Simulation summary

crystal; system; method; remark; result
bare (100) face of TiN; "reaction [C4H10O3Si]H* + RuO4 → [C4H10O3Si]ORuO2(OH)* at a full inhibitor layer of butyltrihydroxysilane (bound by Si(nBu)(OH)3 → SiC4H11O3* + ½ H2; 5.6 per nm²), 1.78 nm² surface unit cell"; r2SCAN+rVV10; -; "Bader partial charge on the reacting C atom in the transition-state structure -0.06 e; Bader partial charge on the reacting H atom in the transition-state structure 0.44 e"
bare Cu(111); "reaction Ru(EtCp)2 → C14H17Ru* + H* (by C-H scission; Ru(EtCp)2 = bis(ethylcyclopentadienyl)ruthenium) at a full inhibitor layer of (dimethylamino)dimethyl(octyl)silane (bound by SiMe2(nOct)(NMe2) → SiC12H28N* + ½ H2; 1.3 per nm²), 1.48 nm² cell"; r2SCAN+rVV10; "an unconfirmed saddle; the inhibitors move aside, over an unknown barrier"; "Bader partial charge on the reacting C atom in the transition-state structure -0.31 e; Bader partial charge on the reacting H atom in the transition-state structure -0.10 e"
Ru(0001) (clean surface); "reaction Ru(tmm)(CO)3 → Ru(tmm)(CO)2* + CO* (Ru(tmm)(CO)3 = tricarbonyl(trimethylenemethane)ruthenium) at a full inhibitor layer of 1,2-ethanedithiol (bound by ethanedithiol → C2H5S2* + ½ H2; 3.2 per nm²), less one molecule per cell,, 1.57 nm² surface unit cell"; r2SCAN+rVV10; "an unconfirmed saddle; other bonds change too"; Bader partial charge on the reacting C atom in the transition-state structure 0.51 e